gas-phase reaction [CaF2]2 → 2 CaF2
functional: r²SCAN-D4//PBE0-D3(BJ)
remark: not checked against measurements
298 K dissociation enthalpy: 272.7 kJ mol⁻¹

the gas-phase reaction [Mg(NMe2)2]2 → 2 Mg(NMe2)2
functional: PBE0-D3(BJ)
remark: not checked against measurements
298 K dissociation enthalpy: 258.5 kJ mol⁻¹
reaction entropy change at 298 K, 1 bar: 183 J/(mol K)

gas-phase reaction [Sb(OSiMe3)3]2 → 2 Sb(OSiMe3)3
functional: ωB97M-V//PBE0-D3(BJ)
remark: not checked against measurements; the dimer is a loose pair
298 K dissociation enthalpy: 70.9 kJ mol⁻¹
ΔG_rxn at 298 K and 1 bar: -1 kJ mol⁻¹
ΔG_rxn at 500 K and 1 bar: -53 kJ mol⁻¹
ΔG_rxn at 700 K and 1 bar: -103 kJ mol⁻¹

gas-phase reaction [Y(OSiMe3)3]2 → 2 Y(OSiMe3)3
functional: ωB97M-V//PBE0-D3(BJ)
remark: not checked against measurements
298 K dissociation enthalpy: 313.2 kJ mol⁻¹
ΔG_rxn at 298 K and 1 bar: 215 kJ mol⁻¹
ΔG_rxn at 500 K and 1 bar: 146 kJ mol⁻¹
ΔG_rxn at 700 K and 1 bar: 79 kJ mol⁻¹

gas-phase reaction [Y(NH2)3]2 → 2 Y(NH2)3
functional: r²SCAN-D4//PBE0-D3(BJ)
remark: not checked against measurements
298 K dissociation enthalpy: 261.8 kJ mol⁻¹

gas-phase reaction [InH]2 → 2 InH
functional: PBE0-D3(BJ)
remark: not checked against measurements
298 K dissociation enthalpy: 124.0 kJ mol⁻¹
reaction entropy change at 298 K, 1 bar: 123 J/(mol K)

gas-phase reaction [LaCl3]2 → 2 LaCl3
functional: PBE0-D3(BJ)
remark: not checked against measurements
298 K dissociation enthalpy: 189.4 kJ mol⁻¹
reaction entropy change at 298 K, 1 bar: 184 J/(mol K)

gas-phase reaction [Mg(OMe)2]2 → 2 Mg(OMe)2
functional: PBE0-D3(BJ)
remark: not checked against measurements
298 K dissociation enthalpy: 277.5 kJ mol⁻¹
reaction entropy change at 298 K, 1 bar: 129 J/(mol K)

gas-phase reaction [Cd(OiPr)2]2 → 2 Cd(OiPr)2
functional: ωB97M-V//PBE0-D3(BJ)
remark: not checked against measurements
298 K dissociation enthalpy: 165.0 kJ mol⁻¹
ΔG_rxn at 298 K and 1 bar: 108 kJ mol⁻¹
ΔG_rxn at 500 K and 1 bar: 66 kJ mol⁻¹
ΔG_rxn at 700 K and 1 bar: 24 kJ mol⁻¹

gas-phase reaction Al3H3(CH3)6 → 3 AlH(CH3)2
functional: r²SCAN+rVV10//PBE0-D3(BJ)
remark: not checked against measurements
Δ_dissH(298 K): 259.6 kJ mol⁻¹

gas-phase reaction [Mg(NH2)2]2 → 2 Mg(NH2)2
functional: CCSD(T)//PBE0-D3(BJ)
remark: not checked against measurements
298 K dissociation enthalpy: 260.9 kJ mol⁻¹

the gas-phase reaction [Zn(Me-amd)2]2 → 2 Zn(Me-amd)2, Me-amd: N,N'-dimethylacetamidinato
functional: ωB97M(2)//PBE0-D3(BJ)
remark: not checked against measurements
298 K dissociation enthalpy: 141.1 kJ mol⁻¹

gas-phase reaction [RuCp(CO)2]2 → 2 RuCp(CO)2
functional: ωB97M-V//PBE0-D3(BJ)
remark: not checked against measurements; unsure, as CCSD(T) disagrees
298 K dissociation enthalpy: 179.8 kJ mol⁻¹
ΔG_rxn at 298 K and 1 bar: 116 kJ mol⁻¹
ΔG_rxn at 500 K and 1 bar: 71 kJ mol⁻¹
ΔG_rxn at 700 K and 1 bar: 27 kJ mol⁻¹

gas-phase reaction [La(OiPr)3]2 → 2 La(OiPr)3
functional: PBE0-D3(BJ)
remark: not checked against measurements
298 K dissociation enthalpy: 219.9 kJ mol⁻¹
reaction entropy change at 298 K, 1 bar: 239 J/(mol K)

gas-phase reaction [GaMe2(OiPr)]2 → 2 GaMe2(OiPr)
functional: PBE0-D3(BJ)
remark: not checked against measurements
298 K dissociation enthalpy: 186.6 kJ mol⁻¹
reaction entropy change at 298 K, 1 bar: 228 J/(mol K)

gas-phase reaction [Ta(OMe)5]2 → 2 Ta(OMe)5
functional: ωB97M(2)//PBE0-D3(BJ)
remark: not checked against measurements
298 K dissociation enthalpy: 168.6 kJ mol⁻¹

gas-phase reaction [Zn(SiMe3)2]2 → 2 Zn(SiMe3)2
functional: ωB97M(2)//PBE0-D3(BJ)
remark: not checked against measurements; the dimer is a loose pair
298 K dissociation enthalpy: 71.0 kJ mol⁻¹

gas-phase reaction [GaBr3]2 → 2 GaBr3
functional: CCSD(T)//PBE0-D3(BJ)
298 K dissociation enthalpy: 85.5 kJ mol⁻¹

gas-phase reaction [BCl3]2 → 2 BCl3
functional: r²SCAN-D4//PBE0-D3(BJ)
remark: not checked against measurements; the dimer is a loose pair
298 K dissociation enthalpy: 7.3 kJ mol⁻¹

the gas-phase reaction [TaCl5]2 → 2 TaCl5
functional: r²SCAN-D4//PBE0-D3(BJ)
remark: not checked against measurements
298 K dissociation enthalpy: 49.3 kJ mol⁻¹

gas-phase reaction [Y(OiPr)3]2 → 2 Y(OiPr)3
functional: PBE0-D3(BJ)
remark: not checked against measurements
298 K dissociation enthalpy: 280.0 kJ mol⁻¹
reaction entropy change at 298 K, 1 bar: 266 J/(mol K)

gas-phase reaction [ZnMe(OiPr)]2 → 2 ZnMe(OiPr)
functional: ωB97M-V//PBE0-D3(BJ)
remark: not checked against measurements
298 K dissociation enthalpy: 156.1 kJ mol⁻¹
ΔG_rxn at 298 K and 1 bar: 101 kJ mol⁻¹
ΔG_rxn at 500 K and 1 bar: 61 kJ mol⁻¹
ΔG_rxn at 700 K and 1 bar: 21 kJ mol⁻¹

gas-phase reaction [InMeCl2]2 → 2 InMeCl2
functional: ωB97M-V//PBE0-D3(BJ)
298 K dissociation enthalpy: 131.8 kJ mol⁻¹
ΔG_rxn at 298 K and 1 bar: 82 kJ mol⁻¹
ΔG_rxn at 500 K and 1 bar: 45 kJ mol⁻¹
ΔG_rxn at 700 K and 1 bar: 9 kJ mol⁻¹

gas-phase reaction Ru2O2F8 → 2 RuOF4
functional: optB88-vdW//PBE0-D3(BJ)
remark: not checked against measurements
Δ_dissH(298 K): 16.0 kJ mol⁻¹